Simulation summary

| compound | symmetry | method | remark | formation energy [eV/atom] |
|---|---|---|---|---|
| Ru3 Ta2 W1 | Amm2 | GGA-PBEsol | - | -0.07 |
| Ni1 Si1 Zr2 | P2_1/m | vdW-DF-C09 | doubtful: it includes the strain energy of another functional's geometry | -0.72 |
| Al7 As2 Sb5 | R3m | BEEF-vdW | doubtful: it includes the strain energy of another functional's geometry | -0.21 |
| Bi2 Sn2 Ti1 Zr1 | P4mm | LDA | doubtful: it includes the strain energy of another functional's geometry | -0.33 |